First-principles data

an O vacancy with added 2 H near the interface of amorphous HfO2 on amorphous In3GaZn2O8, 0.0 Å into the amorphous HfO2 from interface 2 by DFT-HSE06 (remark: one site in one model; one charge is only metastable; includes a wider rearrangement of the stack; this method missed its lab check) -> +2/0 CTL referenced to the VBM of amorphous In3GaZn2O8 3.39 eV
oxygen vacancy with 2 incorporated hydrogen atoms near the interface of amorphous Al2O3 on amorphous In3GaZn2O8, within non-crystalline In3GaZn2O8, 2.6 Å from interface no. 1 by DFT-r2SCAN (remark: one site in one model; a metastable level in HSE06; the glass itself may hold the carrier; the passivant doesn't stay bonded at the defect; the defect moves or rebonds away from this site; includes a wider rearrangement of the stack; an unsure charge correction; the same calculation in HSE06 missed its lab check) -> +4/+3 CTL referenced to the VBM of amorphous In3GaZn2O8 0.96 eV